formula; case; functional; remark; reorganization energy in charge state 0, from the optimized geometry of charge state -1 [eV]; dimensionless Huang–Rhys coupling constant S for the defect relaxing in charge state 0 from its charge -1 geometry; effective vibrational quantum ħΩ at charge 0 along the generalized coordinate Q between charge states 0 and -1 [meV]; reorganization energy in charge state -1, from the optimized geometry of charge state 0 [eV]; dimensionless Huang–Rhys coupling constant S for the defect relaxing in charge state -1 from its charge 0 geometry; effective vibrational quantum ħΩ at charge -1 along the generalized coordinate Q between charge states 0 and -1 [meV]
tetragonal rutile O₂Sn; point defect Co_Sn, spin magnetic moments of 3 and 4 μB in charge states 0 and -1, respectively, metastable in charge state 0; DD-r²SCAN; such values missed their lab check; 0.71; 14; 41; 0.89; 17; 47